First-principles data

We ran r²SCAN on Y$_{2}$Cu$_{2}$Ga (space group #65) and found that its C11 is 108 GPa, its C12 is 67.9 GPa, its C13 is 76.6 GPa, its C22 is 144 GPa, its C23 is 39.8 GPa and its C33 is 97.4 GPa.
We ran r²SCAN on Sc$_{2}$Sb (space group #129) and found that its C11 is 123 GPa, its C12 is 55.4 GPa, its C13 is 41.2 GPa, its C33 is 174 GPa, its C44 is 42.2 GPa and its C66 is 63.3 GPa.
When Sr$_{2}$AgIrO$_{6}$ (space group #2) is calculated with r²SCAN, the C24 is 10.8 GPa, the C25 is 0.1 GPa, the C26 is -31.8 GPa, the C34 is 17.4 GPa, the C35 is 18.0 GPa and the C36 is -5.1 GPa.
We ran r²SCAN on Hf2Zn2Al (space group Cmmm) and found that its C44 is 70.4 GPa, its C55 is 96.7 GPa and its C66 is 92.4 GPa.
When CeO(SeO$_{4}$) (space group #15) is calculated with r²SCAN, the C46 is -0.7 GPa.
We ran r²SCAN on BaCuSn$_{2}$ (space group #63) and found that its C44 is 43.6 GPa, its C55 is 33.5 GPa and its C66 is 34.7 GPa.
We ran r²SCAN on ZrRhAl$_{5}$ (space group #123) and found that its C11 is 241 GPa, its C12 is 46.9 GPa, its C13 is 70.7 GPa, its C33 is 250 GPa, its C44 is 76.6 GPa and its C66 is 63.2 GPa.
When Ca7In3N2 (space group Cmmm) is calculated with r²SCAN, the C44 is 41.4 GPa, the C55 is 44.8 GPa and the C66 is 41.7 GPa.
We ran r²SCAN on CoTi$_{2}$S$_{4}$ (space group #12) and found that its C11 is 170 GPa, its C12 is 55.5 GPa, its C13 is 30.7 GPa, its C22 is 180 GPa, its C23 is 32.4 GPa and its C33 is 163 GPa.
We ran r²SCAN on AgC3O5N5 (space group P21/c) and found that its C44 is 7.2 GPa, its C55 is 12.3 GPa, its C66 is 8.8 GPa, its C15 is 5.9 GPa, its C25 is 2.6 GPa and its C35 is 0.5 GPa.
We ran r2SCAN+U on Ca$_{2}$TaVO$_{6}$ (space group #2) and found that its C44 is 106 GPa, its C55 is 92.4 GPa, its C66 is 106 GPa, its C14 is -1.7 GPa, its C15 is -0.5 GPa and its C16 is 4.3 GPa.
We ran r²SCAN on ScPdAg (space group #63) and found that its C11 is 144 GPa, its C12 is 98.1 GPa, its C13 is 120 GPa, its C22 is 156 GPa, its C23 is 67.6 GPa and its C33 is 152 GPa.
When NbV3Se2S6 (space group Pmm2) is calculated with r2SCAN+rVV10, the C11 is 168 GPa, the C12 is 8.2 GPa, the C13 is 52.9 GPa, the C22 is 43.2 GPa, the C23 is 9.9 GPa and the C33 is 168 GPa.
When Cu2MgSiSe4 (space group Pmn21) is calculated with r²SCAN, the C11 is 102 GPa, the C12 is 51.2 GPa, the C13 is 42.4 GPa, the C22 is 97.4 GPa, the C23 is 40.7 GPa and the C33 is 120 GPa.
When Nb4Ni5Sn5 (space group I-4) is calculated with r²SCAN, the C16 is 1.2 GPa.
We ran r2SCAN+rVV10 on Cs$_{5}$Nb$_{2}$S$_{4}$Br$_{9}$ (space group #71) and found that its C44 is 11.4 GPa, its C55 is 3.7 GPa and its C66 is 5.9 GPa.